According to vdW-DF-cx, cubic Ti4Au4Al3Tl (P-43m, #215) (remark: doubtful: it includes the strain energy of another functional's geometry) has a formation energy per atom of -0.3 eV/atom.